Computed values

Task: estimate the r2SCAN+rVV10 result for the polar Pca2₁ phase of HfO₂ with 3.12 cat.% Y and F on 1.56% of anion sites (stress-free, one quasi-random Hf31YO63F cell).
Answer: F effective coordination number 3.0 and mean bond length at F sites 2.200 Å

Q: What does r2SCAN+rVV10 give for polar orthorhombic (Pca21) HfO2 with N on 3.12% of the anion sites and F on 3.12% of the anion sites (stress-free, Hf32O60N2F2 cell)?
A: The F effective coordination number is 2.9 and the mean bond length at F sites is 2.230 Å.